We ran DD-RSH-CAM on interstitial Ta in zinc-blende ZnS (space group F-43m) (remark: a lower state may be missing; this method missed its lab check on levels) and found that its emission width at 300 K (hole capture at charge +1) is 0.41 eV.

We ran DD-RSH-CAM on Au_Zn in cubic ordered Mg₀.₁₂₅Zn₀.₈₇₅Se (space group F4̄3m) (alloy with ordered site occupancy, 4b crystallographic site with 4 adjacent selenium atoms, 2.47 Å away on average) (remark: a charge may not be stable; this method missed its lab check on levels) and found that its emission width at 300 K (electron capture at charge 0) is 0.27 eV.

We ran HSE06 on Rh on Ga's site in GaAl3P4 (space group P-43m) (an ordered alloy) and found that its emission width at 300 K (hole capture at charge -1) is 0.27 eV.

We ran HSE06 on Ag on Cd's site in Mg3CdTe4 (space group P-43m) (an ordered alloy) and found that its emission width at 300 K (electron capture at charge 0) is 0.27 eV.

When Ta_Zr in zircon (O₄SiZr) is calculated with HSE06 (remark: this method missed its lab check on levels), the emission width at 300 K (hole capture at charge 0) is 0.72 eV.

We ran DD-RSH-CAM on interstitial Mo in Al2SbAs (space group P-4m2) (an ordered alloy) (remark: a lower state may be missing; this method missed its lab check on levels) and found that its emission width at 300 K (hole capture at charge 0) is 0.21 eV.

We ran DD-RSH-CAM on Rh_Al in monoclinic yttrium aluminum nitride YAl₃N₄ (space group Cm) (alloy with ordered site occupancy, 2a crystallographic site with 4 adjacent nitrogen atoms, 1.95 Å away on average) and found that its emission width at 300 K (hole capture at charge -1) is 0.57 eV.

When W_Mg in tetragonal ordered Mg₀.₅Zn₀.₅Se (space group P4̄m2) (ordered alloy) is calculated with DD-RSH-CAM, the emission width at 300 K (electron capture at charge +2) is 0.38 eV.